Calculated properties

HSEsol predicts that GaZnNb4C2 in P-6m2 has a mean atomic volume of 14 Å³/atom.